Computed values

[RPBE//r2SCAN+rVV10] rearranged form of bare monoclinic HfO2(001), after replacing 2.8 O per nm² by S, reaction O(surface) + 1/2 S2(g) → S(surface) + 1/2 O2(g), 1.05 nm² surface cell (remark: not checked against measurements): mean reaction energy (from zero up to this coverage) = 1.50 eV
[r2SCAN] Σ29 (423)[11-2] symmetric tilt grain boundary in fcc Cu (remark: this method missed its lab check): grain boundary energy = 0.962 J/m², excess volume per area = 0.26 Å
[rev-vdW-DF2] the reaction Rh(C2H4)2(Cp)* → Rh(C2H4)(Cp)* + C2H4* on Rh(111) precovered with 10.2 O per nm², 1.57 nm² cell (remark: this method missed its lab check on clean surfaces' barriers; includes a transfer of charge that depends on the cell, and is probably overstated): activation barrier from the adsorbed reactant = 0.44 eV
[rev-vdW-DF2] reaction Ni(dmap)* → Ni* + dmap* on Al/Ni-terminated NiAl(110), dmap: 1-dimethylamino-2-propoxide (remark: this method puts whole depositions too far uphill): reaction energy (each species adsorbed separately) = 0.48 eV
[PBEsol] wz-GaN:Zn,Si with 4.17% Zn and 4.17% Si as percentages of all cation sites, unstressed single-domain crystal, disorder represented by a single Ga44Zn2Si2N48 quasirandom cell (remark: not checked against measurements): elastic constant C11 = 343 GPa, elastic constant C12 = 128 GPa, elastic constant C13 = 94 GPa, elastic constant C33 = 382 GPa, elastic constant C44 = 91 GPa
[RPA@PBEsol//r2SCAN+rVV10] NH3 adsorbed on AlN(0001), with NH2 on three in four of the top Al atoms and NH3 on the rest, 1.00 intact molecules per nm² (remark: not checked against measurements; the slab has an unscreened polarization field): adsorption energy (negative if bound) = -0.16 eV
[HSE06] V_O defect in amorphous In-Zn oxide, In/Zn = 2/1 (remark: a learned potential made the glass; not checked against measurements): standard deviation over samples of the long-range migration barrier from the deepest site (charge +2) = 0.19 eV
[rev-vdW-DF2] SnCl2 as a crystalline solid, chain structure, space group Pnma, 4 formula units per primitive cell (remark: this method missed its lab check on differences between like compounds; melting and decomposition are ignored; the crystal's vibrations may need more k-points; this functional's sublimation energies depend on the pseudopotentials): log10 of the vapor pressure in Pa (25 °C) = -9.1, log10 of the vapor pressure in Pa (250 °C) = 0.8, log10 of the vapor pressure in Pa (300 °C) = 1.9, log10 of the vapor pressure in Pa (350 °C) = 2.9, sublimation temperature at a vapor pressure of 1 Torr = 583 K
[r2SCAN] P42/nmc tetragonal Hf0.5Zr0.5O2, Mg on 3.12% of cation sites, compensating O vacancies on 1.56% of O sites, film constrained in plane to the (111) net of the polar phase, biaxially strained by -2%, own lowest-energy orientation, alloy modeled by one Zr16Hf15MgO63 SQS (remark: the same calculation in r2SCAN+rVV10 missed its lab check; the tetragonal cell is distorted, and is tetragonal only on average): energy relative to the polar Pca21 film = 15.9 meV per formula unit
[PBE0-D3(BJ)//ωB97X-D3(BJ)] gas-phase ion-pair process e⁻ + GaCl2(OH) → GaCl2⁺ + OH⁻ + e⁻ (remark: not checked against measurements): thermochemical threshold energy at 0 K = 10.66 eV
[optB88-vdW//r2SCAN+rVV10] bare (100) face of TiN, bis(cyclopentadienyl)ruthenium adsorbed on a full inhibitor layer of pyridine (bound by pyridine → C5H4N* + ½ H2; 4.5 per nm²), less one molecule per cell,, 1.78 nm² supercell (remark: not checked against measurements): molecular adsorption energy (negative if bound) = -0.72 eV
[r2SCAN on r2SCAN+rVV10 geometries] bare Ge(100), with buckled dimers (p(2×2)), C atom (in C2H5; bonded to 2 H and C, and to Ge of the surface) of reacted ZnEt2 (split into C2H5Zn (on Ge) and C2H5 (on Ge)), coverage 0.78 per nm² (remark: other products may be lower): Bader charge of C (ground state) = -0.30 e, Bader charge of C (with the core hole, counting its charge) = -1.19 e, adsorbate's gain of Bader electrons with the core hole (which overstates the charge transfer) = 0.43